First-principles data

sodium indium rhodium selenide (Na₄InRh₃Se₈) (space group R3̄m) was studied in HSE06, where its mean atomic volume equals 21.2 Å^3/atom.